r2SCAN meta-GGA predicts that Ti on the Si site at the (103)[010] symmetric tilt grain boundary in C11b WSi<sub>2</sub> (preferred segregation site, areal solute density 1/1.00 nm⁻²) has a shortest Ti-Si distance from the solute of 2.58 Å, a shortest Ti-W distance from the solute of 2.68 Å, a Bader charge of the Ti solute of 1.27 e and a Voronoi volume of the Ti solute of 14.1 Å³.
ωB97M-V//ωB97X-D3(BJ) gives gaseous As(NEtMe)2 (name: bis(ethylmethylamido)arsenic) (remark: not checked against measurements) an adiabatic electron affinity of 0.88 eV.
HSE06 hybrid DFT predicts that the Be-S pair (Be<sub>Si</sub>–S<sub>C</sub>) in 4H-carborundum (No. 186) (4H polytype, charge +1, spin 1/2, on the hexagonal site of Si and the quasi-cubic site of C, about C1 symmetry, nucleus: Si with 4 C at 1.87 to 1.89 Å, 1.87 Å from the atom with the most spin, the lower in isotropic coupling's size of 2 such) (remark: the isotropic part lacks core polarization) has a principal ²⁹Si hyperfine value (smallest in size) of 23.3 MHz, a principal ²⁹Si hyperfine value (middle in size) of 24.0 MHz and a principal ²⁹Si hyperfine value (largest in size) of 25.3 MHz.
DFT (PBEsol) gives germanium(II) telluride (No. 160) (polar rhombohedral structure, in compression along [0001], other stresses relaxed) (remark: the structure may change to another form before the highest stress; past the first instability in r2SCAN) a true compressive stress (at 14% compressive strain) of 4.82 GPa, a true compressive stress (at 16% compressive strain) of 4.87 GPa, a true compressive stress (at 18% compressive strain) of 4.92 GPa, a true compressive stress (at 20% compressive strain) of 5.11 GPa, a true compressive stress (at 22% compressive strain) of 5.33 GPa and a true compressive stress (at 24% compressive strain) of 5.68 GPa.
transition-state theory on RPBE with r2SCAN+rVV10's prefactor predicts that a single Fe adatom at a B step (with a triangular microfacet) of Ag(111) (remark: the same calculation in r2SCAN+rVV10 missed its lab check on barriers) has a rate per path of hopping along the step's foot (25 °C) of 8.8e+06 s⁻¹, a rate per path of hopping along the step's foot (100 °C) of 1.1e+08 s⁻¹, a rate per path of hopping along the step's foot (250 °C) of 2e+09 s⁻¹ and a rate per path of hopping along the step's foot (400 °C) of 9.9e+09 s⁻¹.
optB86b-vdW on r2SCAN geometries predicts that vacancy-assisted Zn migration in molybdenum monophosphide (No. 187) (on the Mo sublattice, in a pair with one Mo vacancy) (remark: not checked against measurements; a structure wasn't relaxed in its final electronic state; a saddle isn't fully relaxed; activation energies built on it missed their lab check) has a migration barrier (within the (001) plane) of 3.81 eV, a upper bound on the migration barrier (in all three dimensions) of 5.48 eV and a top of the highest hop in which the guest moves (above the lowest guest-vacancy pair) of 3.81 eV.
r2SCAN meta-GGA gives a regular As-As bond with added NH near the interface of Al2O3 on As-terminated GaAs(001) (1.0 Å deep in GaAs, interface 1, top As-terminated GaAs(001)/Al<sub>2</sub>O<sub>3</sub> interface) (remark: one site in one model; a lower structure may be missing; the passivant doesn't stay bonded at the defect; includes a wider rearrangement of the stack; not checked against measurements) a passivation reaction energy (negative if exothermic) exchanging atoms with N2 molecules and H2 molecules (Fermi level at mid-gap of GaAs) of -1.13 eV and a passivation reaction energy (negative if exothermic) from NH3, releasing H2 (Fermi level at mid-gap of GaAs) of -0.14 eV.
DD-PBE0 on HSE06 geometries predicts that F on O's site next to Y on Hf's site in HfZrO4 (Pc) (polar orthorhombic phase, Hf and Zr in alternate (001) planes, charge -1, spin 1/2, on the O site with 1 Hf and 2 Zr at a mean 2.11 Å, about C1 symmetry, nucleus: Zr with 6 O at 2.11 to 2.39 Å and 1 F at 2.18 Å, with the most spin) (remark: not checked against measurements; this charge is never the stable one) has a quadrupole coupling eQVzz/h of ⁹¹Zr of 22.4 MHz.
HISS gives a Si dangling bond (backed by two Si and one O) near the interface of Al2O3 on Si(001) (0.6 Å into the Si from interface 1, the upper (001) face of Si against Al2O3, total charge 0, reaction: Si-H → bare Si + H on a nearby anion) (remark: one path at one site in one model; the products have a lower arrangement; the same calculation in HSE06 missed its lab check) a reverse barrier of 0.26 eV and a reaction energy (final less initial state) of 1.93 eV.
ωB97X-D3(BJ) predicts that SnH<sub>3</sub>(CH<sub>3</sub>) + H<sub>2</sub> → SnH<sub>4</sub> + CH<sub>4</sub> (gas-phase protonolysis) has a Sn-C distance (reacting bond in the first reactant) of 2.13 Å, a Sn-C Mayer bond order (reacting bond in the first reactant) of 1.04, a Hirshfeld charge on the Sn in the first reactant of 0.39 e, a H-H distance (reacting bond in the second reactant) of 0.76 Å and a H-H Mayer bond order (reacting bond in the second reactant) of 1.00.
DFT (PBEsol) predicts that cluster of 5 Zn atoms on Cu(100) (lowest-energy isomer identified, without surface reaction) (remark: the same calculation in r2SCAN+rVV10 missed its lab check; a larger cell may hold a lower, longer shape) has a binding energy per atom against isolated adatoms (positive if bound) of 0.12 eV, an energy to detach one atom as an isolated adatom of 0.19 eV, an energy per atom relative to the bulk metal of -0.17 eV, a binding energy per atom against free atoms (positive if bound) of 1.75 eV and an energy to split into adsorbed clusters of 3 and 2 atoms of 0.15 eV.
ωB97M-V/SMD//B3LYP-D4 predicts that aqueous Ga-N scission with F⁻ as the etching species (Ga(OH)F(H<sub>2</sub>O)-NHGa(OH)<sub>2</sub>(H<sub>2</sub>O) cluster for GaN) (3 extra explicit H2O, [etchant] = 1 M, incoming ligand coordinates to the metal first) (remark: this method missed its lab check; includes the metal's uptake of water; the metal may hold too few waters; forms with a further bridge, which can be much lower, were left out) has an electronic energy of the reactant complex relative to the separated reactants of -86.6 kJ/mol, an electronic energy of the first transition state relative to the separated reactants (Ga-F forms) of -75.7 kJ/mol, an electronic energy of the intermediate relative to the separated reactants (with the bond whole and a new group other than water on the metal) of -102.2 kJ/mol, an electronic energy of the second transition state relative to the separated reactants (Ga-N breaks) of -44.4 kJ/mol and an electronic energy of the product complex relative to the separated reactants of -112.2 kJ/mol.